Calculations on WCoMo2 [C2/m] with MACE-MPA-0 (machine-learned potential) (remark: doubtful: the cell and its end members may not have kept one structure) yield a formation energy referenced to the P2/m phases of WMo3 and WCo3 of 150.1 meV/atom.